Simulation summary

[r²SCAN+rVV10] C9H8N2S5 in P-1: distance to the next valence band = 0.03 eV